Simulation summary

Within r2SCAN, the (010) surface of Fe5Ga (space group Cmmm) is found to have an O adsorption energy (r2SCAN) of -1.108 eV.

a D03 Fe3Si(110) slab was studied in r2SCAN, where its O adsorption energy (r2SCAN) equals -0.98 eV.

The (110) surface of Fe4Co5 (space group I4/mmm) (slab: large) was studied in r2SCAN, where its O adsorption energy (r2SCAN) equals -0.84 eV.

a rhombohedral TaBe3(0001) slab (space group R-3m) (slab: large) was studied in r2SCAN, where its O adsorption energy (r2SCAN) equals -2.48 eV.

Within r2SCAN, an orthorhombic FeCo2B(110) slab (space group Pnma) is found to have an O adsorption energy (r2SCAN) of -1.123 eV.

Within r2SCAN, a rhombohedral La2NCl(0001) slab (space group R-3m) (slab: large) is found to have an O adsorption energy (r2SCAN) of -3.04 eV.

Within r2SCAN, a fluorite-type PtAl2(110) slab (slab: large) is found to have an O adsorption energy (r2SCAN) of -1.79 eV, an E_ads of CO (r2SCAN) of -1.04 eV and a r²SCAN adsorption energy difference ΔE_O − ΔE_CO of -0.747 eV.

The (010) surface of Mo2BC (space group Cmcm) was studied in r2SCAN, where its O adsorption energy (r2SCAN) equals -0.09 eV, its N adsorption energy (r2SCAN) equals -0.11 eV and its difference in adsorption energies (N minus O) at the r²SCAN level equals -0.014 eV.

Within r2SCAN, a monoclinic PtSnSb(110) slab (space group P2/m) is found to have an O adsorption energy (r2SCAN) of 0.72 eV, an E_ads of OH (r2SCAN) of -0.18 eV and a r²SCAN adsorption energy difference ΔE_O − ΔE_OH of 0.90 eV.

tetragonal PdS was studied in r2SCAN, where its O adsorption energy (r2SCAN) equals 1.34 eV and its E_ads of CO (r2SCAN) equals -1.28 eV.

Within r2SCAN, a tetragonal Mn2Pd9Tl(113) slab (space group P4/mmm) (slab: large) is found to have an O adsorption energy (r2SCAN) of 0.69 eV, an E_ads of CO (r2SCAN) of -1.95 eV and a r²SCAN adsorption energy difference ΔE_O − ΔE_CO of 2.64 eV.

a cubic UNi4Zn(110) slab (space group F-43m) was studied in r2SCAN, where its O adsorption energy (r2SCAN) equals -1.56 eV, its C adsorption energy (r2SCAN) equals 1.58 eV and its difference in adsorption energies (C minus O) at the r²SCAN level equals 3.142 eV.